First-principles data

triclinic V<sub>2</sub>CrS<sub>6</sub> (space group P-1), Mo incorporated on the Cr sublattice (Mo<sub>Cr</sub>), 1 in 4 / rVV10 / DOS within ~0.4 eV of E<sub>F</sub>: 0.488 states/eV per atom / spin polarization ratio near the Fermi energy: -12.45 % / net spin magnetization integrated over the cell: 5.388 Bohr magnetons / highest spin magnetic moment among all atomic sites: 2.123 Bohr magnetons
monoclinic ordered Sn<sub>0.2</sub>Ge<sub>0.8</sub> (space group Cm), Al incorporated on the Sn sublattice (Al<sub>Sn</sub>) (site 1 of 2), 1 in 6 / WC / DOS within ~0.4 eV of E<sub>F</sub>: 0.143 states/eV per atom